{"formula": "reaction Al(CH3)* → Al* + CH3* on Al/Co-terminated CoAl(110) precovered with 7.7 Al(CH3) per nm²", "case": "supercell area of 0.91 nm²", "xc": "harmonic transition-state theory on r2SCAN+rVV10//rev-vdW-DF2", "remark": "the same calculation in rev-vdW-DF2 missed its lab check on clean surfaces' barriers; the energy of spin polarization is rev-vdW-DF2's; no saddle, and the path may rise further; the slab's lower magnetic state isn't used", "log10 of the forward rate constant in s⁻¹ at 200 °C": -14.4, "log10 of the forward rate constant in s⁻¹ at 300 °C": -9.3, "log10 of the forward rate constant in s⁻¹ at 400 °C": -5.7, "base-10 logarithm of the per-site reverse rate constant in s⁻¹ at 300 °C and unit coverages": 9.3}
{"formula": "unsaturated As bond with As, Ga and In back-bonds, one each, near the interface of Al2O3 on As-terminated In0.5Ga0.5As(001)", "case": "1.4 Å into the In0.5Ga0.5As from interface 2, the lower As-terminated (001) face of In0.5Ga0.5As against Al2O3, total charge 0, reaction: among the atoms of As• + H2S, a step that forms As-S", "xc": "HISS", "remark": "one path at one site in one model; a more direct path may be much lower; a doubtful saddle; no saddle lies above both ends; not checked against measurements", "saddle-point energy relative to the neutral dangling bond and H2S at infinite separation [eV]": -0.06}
{"formula": "InP", "sg": "F-43m", "case": "periodically ordered alloy containing 1 B_In per 8 In lattice sites, In7BP8 (F-43m), uncharged cell, stretched in the [111] direction with all other strains free to relax", "xc": "RPBE", "true stress at 1% tensile strain [GPa]": 1.00, "true stress at 1.75% tensile strain [GPa]": 1.74, "true stress at 2.1% tensile strain [GPa]": 2.09, "true stress at 2.5% tensile strain [GPa]": 2.45, "true stress at 3.1% tensile strain [GPa]": 2.98, "true stress at 3.8% tensile strain [GPa]": 3.52}
{"formula": "HCO(ads) → CH(ads) + O(ads) on Al/Cu-terminated η2-CuAl(001) in the b < c < a axis setting", "xc": "optB88-vdW//rev-vdW-DF2", "remark": "not checked against measurements", "reaction energy for separately adsorbed reactants and products [eV]": -1.08}